Simulation summary

We ran HSE06 on a Si vacancy near the interface of SiO2 on 4H-SiC(11-20) (2.2 Å into the 4H-SiC from interface 2, at a site bonded to 4 C) (remark: one site in one model; the defect moves or rebonds away from this site; includes a wider rearrangement of the stack; this method missed its lab check) and found that its +1/-1 CTL referenced to the VBM of amorphous SiO2 is 4.42 eV and its (+1/-1) charge transition level below the CBM of amorphous SiO2 is 3.05 eV.